DFT results

Calculations on the sublimation Ga2(C9H14N2)2(Me)2(s) → Ga2(C9H14N2)2(Me)2(g) (C9H14N2 has SMILES CC(C)(C)[N-]Cc1ccc[n-]1) (molecular solid, C2/c, 4 f.u. per primitive cell, assumed isostructural with the aluminum analogue) with r2SCAN-D4//rev-vdW-DF2 (remark: the same calculation in rev-vdW-DF2 missed its lab check on differences between like compounds) yield an E_sub (no ZPE or thermal corrections) of 148.2 kJ/mol, an approximate solid-to-gas enthalpy change at 298 K (static energy change − 2RT) of 143.2 kJ/mol and a D4 dispersion contribution to the static sublimation energy of 91.1 kJ/mol.
Calculations on solid Cr(C10H9)2 (C10H9 has SMILES Cc1ccc2cccc[c-]12) (molecular crystal, SG P21/c, 4 f.u./primitive cell) with r2SCAN-D4//rev-vdW-DF2 (remark: the same calculation in rev-vdW-DF2 missed its lab check on differences between like compounds) yield an E_sub (no ZPE or thermal corrections) of 114.5 kJ/mol, an approximate solid-to-gas enthalpy change at 298 K (static energy change − 2RT) of 109.6 kJ/mol and a D4 dispersion contribution to the static sublimation energy of 75.8 kJ/mol.
With PBE0-D4//rev-vdW-DF2, we obtain for solid Os(C9H12)(C6H10)(CO) (C9H12 has SMILES C1=CC2CC=CC(C1)C2, C6H10 has SMILES C=C(C)C(=C)C) (molecular solid, P-1, 2 f.u. per primitive cell, assumed isostructural with the ruthenium analogue) (remark: the same calculation in rev-vdW-DF2 missed its lab check on differences between like compounds) an E_sub (no ZPE or thermal corrections) of 95.5 kJ/mol, an enthalpy change on sublimation at 298 K of 91.3 kJ/mol and a D4 dispersion contribution to the static sublimation energy of 111.7 kJ/mol.
With PBE0-D4//rev-vdW-DF2, we obtain for solid Zr(C7H15N2O)4 (C7H15N2O has SMILES CCN(C)C([O-])=NC(C)C) (molecular solid, P21/c, 4 f.u. per primitive cell, assumed isostructural with the hafnium analogue) (remark: the same calculation in rev-vdW-DF2 missed its lab check on differences between like compounds) an E_sub (no ZPE or thermal corrections) of 145.4 kJ/mol, an approximate solid-to-gas enthalpy change at 298 K (static energy change − 2RT) of 140.4 kJ/mol and a D4 dispersion contribution to the static sublimation energy of 168.1 kJ/mol.
With rev-vdW-DF2, we obtain for the sublimation 1/2 Hg2(S2CNEt2)4(s) → HgC10H20N2S4(g) (molecular crystal, SG P21/c, 2 f.u./primitive cell) (remark: this method missed its lab check on differences between like compounds; this functional's sublimation energies depend on the pseudopotentials) an E_sub (no ZPE or thermal corrections) of 165.6 kJ/mol and an approximate solid-to-gas enthalpy change at 298 K (static energy change − 2RT) of 160.7 kJ/mol.
Calculations on the sublimation 1/2 Cd2(C7H14NS2)4(s) → CdC14H28N2S4(g) (C7H14NS2 has SMILES CC(C)N(C(=S)[S-])C(C)C) (molecular crystal, space group P21/c, 2 formula units per primitive cell) with r2SCAN-D4//rev-vdW-DF2 (remark: the same calculation in rev-vdW-DF2 missed its lab check on differences between like compounds) yield an E_sub (no ZPE or thermal corrections) of 167.9 kJ/mol and an enthalpy change on sublimation at 298 K of 164.6 kJ/mol.
Calculations on solid Re(C5H4I)(CO)3 (C5H4I has SMILES Ic1cc[cH-]c1) (molecular P212121 phase with a 4-formula-unit primitive cell) with PBE0-D4//rev-vdW-DF2 (remark: the same calculation in rev-vdW-DF2 missed its lab check on differences between like compounds) yield an E_sub (no ZPE or thermal corrections) of 102.4 kJ/mol, an enthalpy change on sublimation at 298 K of 97.2 kJ/mol and a D4 dispersion contribution to the static sublimation energy of 95.3 kJ/mol.